{"formula": "ordered Cs2SiAs1.5P0.5", "sg": "Cm, No. 8", "xc": "r²SCANh", "excess enthalpy over a mechanical mixture of Ibam Cs2SiP2 and Ibam Cs2SiAs2 [meV per atom]": 0.956}
{"formula": "Y6C3Se2S", "sg": "C2/m, No. 12", "case": "(001) in-plane biaxial strain of +0.5%", "xc": "DFT-HSE06", "computed bandgap energy [eV]": 0.45}
{"formula": "Nb2FePtSn2", "sg": "I-42d, No. 122", "xc": "DFT-HSE06", "remark": "without LO-TO splitting", "maximum zone-center phonon frequency (no LO-TO splitting) [1/cm]": 278}
{"formula": "MgSn4Se5", "sg": "R-3m, No. 166", "case": "(0001)-plane biaxial strain: +1%, cell clamped out of plane", "xc": "DFT-HSE06", "strain energy per atom [meV per atom]": 1.947, "average in-plane stress (tensile positive) [GPa]": 1.185}
{"formula": "HgPb3S3Se", "sg": "R3m, No. 160", "xc": "DFT-r2SCAN", "average electron effective mass [m₀]": 0.24}
{"formula": "NaCa2AsO", "sg": "P4/mmm", "xc": "DFT-r2SCAN", "computed direct band gap [eV]": 1.299}
{"formula": "wurtzite ZnSe", "sg": "P63mc, No. 186", "case": "uniaxial [1-100] strain of +2%", "xc": "DFT-HSE06", "computed direct band gap [eV]": 2.392, "observed": "unstrained ZnSe (wurtzite, P63mc): band gap = 2.8 eV"}
{"formula": "BaRuCdH6", "sg": "Cm", "xc": "DFT-PBEsol", "bulk modulus B0 [GPa]": 52}
{"formula": "CdMnP", "sg": "P4/nmm, No. 129", "xc": "DFT-r2SCAN", "total magnetic moment per atom [μB/atom]": 1.27}
{"formula": "PbCd3Se3Te", "sg": "Pmm2", "case": "-1.5% biaxial strain in the (010) plane", "xc": "DFT-r2SCAN", "strain energy per atom [meV per atom]": 2.077, "average in-plane stress (tensile positive) [GPa]": -0.656}
{"formula": "W10AgAu", "sg": "C2/m, No. 12", "xc": "DFT-HSE06", "D(E) averaged from about 0.4 eV below to about 0.4 eV above EF [states/eV per atom]": 0.479}
{"formula": "IrSnTe", "sg": "P21/c, No. 14", "case": "(001) in-plane biaxial strain of -4.5%", "xc": "DFT-r2SCAN", "average in-plane stress (tensile positive) [GPa]": -13.78}
{"formula": "ordered Ta0.5Nb0.5W", "sg": "F-43m, No. 216", "case": "lattice parameters set to TaW2Mo values", "xc": "LAK", "D(E) averaged from about 0.2 eV below to about 0.2 eV above EF [states/eV per atom]": 0.715}
{"formula": "Pb3CdSe4", "sg": "C2/m, No. 12", "xc": "DFT-PBEsol", "harmonic mean of the directional hole effective masses [m₀]": 0.225, "arithmetic mean of the Voigt and Reuss shear moduli [GPa]": 23.75, "Hill Young's modulus EH [GPa]": 62.48, "Voigt-Reuss-Hill Poisson ratio ν_VRH": 0.316, "longitudinal acoustic velocity (polycrystalline average) [km s⁻¹]": 3.292}
{"formula": "ordered Ba0.5Sr0.5CdSi0.75Ge0.25", "sg": "I4mm, No. 107", "xc": "DFT-PBEsol", "softest optical mode frequency at q = 0 (negative if unstable) [1/cm]": 65.73}
{"formula": "Ti4CuGaC2", "sg": "P-6m2, No. 187", "xc": "SevenNet-0 (machine-learned potential)", "V/N [Å³ per atom]": 13.4}